Simulation summary

Q: What does HSE give for Os on Si's site in alpha-quartz SiO2 (P3221) (charge +2, spin 1, about C2 symmetry, nucleus: O with 1 Si at 1.74 Å and 1 Os at 1.78 Å, 1.78 Å from the atom with the most spin, mean of 2 alike) (remark: the ground state is unsure)?
A: The local p-channel spin population (PAW-sphere projection) is 0.183 electrons.

Q: What does r2SCAN-D4//ωB97X-D3(BJ) give for the gas-phase conversion of Si(OCH3)4 to CH3OSi(OCH3)(PH2)OCH3 via protonolysis by PH3 with release of CH3OH (remark: the same calculation in ωB97M-V missed its lab check on activation energies)?
A: The activation enthalpy at 298 K relative to the separated reactants on the singlet surface is 195.7 kJ/mol.